DFT results

We ran HSE06+BSE on CaSiTeO6 (P-6c2, no. 188) (uniaxially strained by +1.5% along [0001]) and found that its binding energy Eb of the lowest-energy direct exciton is 1.193 eV, its optical gap (lowest bright exciton) is 4.735 eV and its index of refraction at 589 nm (excitons included) is 1.887. We ran r2SCAN+rVV10 on In4BAs2PSb2 (Cm, no. 8) and found that its ΔHf is -0.1 eV per atom. We ran PET-OMat-S (machine-learned potential) on Mn4Mg4Si3Ge (I4mm, no. 107) (uniaxially strained by +1.5% along [110]) (remark: not the ground state) and found that its frequency of the lowest Γ-point optical mode (negative values denote imaginary frequencies) is 113.3 cm⁻¹. When Pt2AuCu (P4/mmm) is calculated with r2SCAN-L, the DOS near EF (about ±0.2 eV) is 0.886 states/eV per atom and the mean carrier speed at the Fermi energy is 3.852 10⁵ m/s. We ran r2SCAN on K2RbTeF (P4/mmm, no. 123) and found that its ΔHf is -1.9 eV per atom. We ran PET-MAD-S 1.6 (machine-learned potential) on ScInK2S4 (P-3m1, no. 164) and found that its single-crystal elastic constant C44 is 28.63 GPa, its Poisson's ratio (Hill) is 0.243, its polycrystalline P-wave velocity is 5.357 km s⁻¹, its isotropic aggregate VS is 3.123 km s⁻¹ and its θD from elastic constants is 360.1 K. When SrBaI3Cl (R3m, no. 160) is calculated with r2SCAN, the electron effective mass m* is 0.67 m_e. When Rh4Nb4SbP3 (P-43m, no. 215) is calculated with PBEsol, the ΔHf is -0.4 eV per atom. When SnGeSi2O8 (P2/m, no. 10) is calculated with r2SCAN, the calculated energy gap is 3.3 eV. We ran HSE06 on Cd2Pb4SeTe5 (P3m1, no. 156) and found that its calculated energy gap is 0.5 eV. We ran PET-OMat-S (machine-learned potential) on Rh2Pd (I4/mmm, no. 139) (remark: without LO-TO splitting) and found that its highest-frequency Γ mode without LO–TO splitting is 218 cm⁻¹. When Pt2ZrSe4Te2 (P3m1, no. 156) is calculated with optB88-vdW, the DOS near EF (about ±0.2 eV) is 0.218 states/eV per atom.